DFT results

Within HISS, C8H8BrNSe2 (P21) (remark: doubtful) is found to have a harmonic mean of the directional hole effective masses of 3.012 m_e.